Crystal & Case & Theory & Remark & Lattice parameter along the M–O–M chain direction [Å] & Halogen-bridged-axis lattice constant [Å] & Thickness between the outermost atomic planes [Å] & M–M bond alternation across the halogen bridges, long minus short [Å] & 2D in-plane polarization P$_{in}$ [pC/m] & Effective charge from the dipole moment per metal atom divided by its polar displacement [e] \\
\hline
one-monolayer-thick NbOI$_{2}$ nanosheet adopting the NbOI$_{2}$ structure type & at +1% biaxial strain, relaxed from a polar start & DFT-LDA & not checked against measurements & 3.872 & 7.476 & 4.51 & 1.245 & 66 & 10.2 \\